Calculated properties

At the PW91 level, Fe2Co in Fmmm shows a theoretical VBM–CBM gap of 0.00 eV.